First-principles data

According to r²SCAN with HSE06 band edges, Si(110) contacted by Co has an electron barrier of 0.649 eV and a hole barrier of 0.470 eV. Experimentally, Co on Si has a Schottky barrier for electrons of 0.64 eV (298 K, n-type ~2 ohm cm, sputtered Co, direct junction, capacitance-voltage).